Calculated properties

With r2SCAN+rVV10, we obtain for ordered TiS1.2Te0.8 (P3m1) a density of states within about 0.4 eV of the Fermi level of 0.456 states/eV per atom.
Calculations on ordered In0.5Al0.5As (P3m1) with WC yield a mean electron mass of 0.04 electron masses.